{"formula": "HfO2(-111) (monoclinic, clean surface)", "case": "surface Hf atom (bonded to 6 O, and to O of the adsorbate; 1.3 Å below the adsorbate-free surface's top heavy atom; one of 2 alike) beside intact adsorbed hexafluoroacetylacetone (enol), coverage 0.76 per nm²", "xc": "r2SCAN+rVV10", "remark": "at best metastable, as a reacted form is lower", "shortest bond length Hf-O [Å]": 2.11, "longest bond length Hf-O [Å]": 2.23, "bond length Hf-O (to the adsorbate) [Å]": 2.09}